DFT results

Within MACE-MPA-0 (machine-learned potential), a MnFeNi(11-20) slab (space group No. 156) (film thickness 6.1 Å) is found to have a surface energy of 2.5 J/m^2.
zinc-blende Si0.5Ge0.5 was studied in GFN1-xTB (tight binding), where its average volume per atom equals 23 Å^3/atom.
an ordered Cd0.75Zn0.25Se0.5Te0.5(010) slab (space group No. 8) (film thickness 8.9 Å) was studied in PBE, where its E_vac − E_CBM equals 4.1 eV.
A neutral O vacancy defect (Vac_O) (next to 4 Mg and 2 Zn) in Mg2ZnO3 (space group No. 11) (cell size N_atoms = 24) was studied in PBEsol, where its average outward displacement of the defect's nearest neighbors equals -0.033 Å and its greatest distance moved by any host atom equals 0.256 Å.